At the r2SCAN meta-GGA level, TaSiP (space group P4/nmm) shows a basal-plane resistivity due to electron-phonon scattering at 300 K of 39.11 micro-ohm cm, an e-ph resistivity at 300 K (I ∥ c) of 54.35 micro-ohm cm, an electron-phonon coupling constant λ of 0.283 and an electronic mean free path at T = 300 K of 8.269 nm. At the vdW-DF-C09 level, CsSnH (space group P21/m) shows an enthalpy of formation of -0.39 eV atom⁻¹. According to r2SCAN meta-GGA, rhombohedral Ga$_{3}$AlP$_{2}$Sb$_{2}$ (space group R3m) (under uniaxial strain of +1.2% in the [11$\bar{2}$0] direction) has a strain-induced change in total energy of 0.892 meV atom⁻¹ and a uniaxial stress (+ tensile, − compressive) of 1.034 GPa. At the DFT-LDA level, tetragonal Sr$_{2}$AgO$_{4}$ (space group I4/mmm) shows a lowest Γ-point phonon frequency excluding acoustic modes (imaginary reported as negative) of 96.00 1/cm.